DFT results

Compound  Space group  Functional  Remark  Result
GaY4N5  Imm2  AM05  -  harmonic average of the effective mass of holes over crystal directions 2.408 m0
BaSrCl4  R-3m  r²SCAN  -  harmonic average of the effective mass of holes over crystal directions 1.292 m0
HgCs2ClBr3  Immm  r²SCAN  -  harmonic average of the effective mass of holes over crystal directions 0.679 m0
B2CSe  I-42d  LDA  -  harmonic average of the effective mass of holes over crystal directions 0.352 m0
Rb2SiH6  Fm-3m  TASK  -  harmonic average of the effective mass of holes over crystal directions 2.201 m0
CdZn3Ca2Se4Te2  P1  MS-B86bl  -  harmonic average of the effective mass of holes over crystal directions 0.336 m0
Sn3Mg4GeSb8  P1  LDA  doubtful: the gap is so narrow that the bands may be inverted  harmonic average of the effective mass of holes over crystal directions 0.075 m0
MgSrBaAs2  Cmc21  SG4  -  harmonic average of the effective mass of holes over crystal directions 0.423 m0; Voigt–Reuss–Hill shear modulus 24.66 GPa; Hill-averaged Young's modulus 61.31 GPa; Poisson's ratio (Voigt–Reuss–Hill average) 0.243; polycrystalline longitudinal elastic wave velocity vl 4.028 km s⁻¹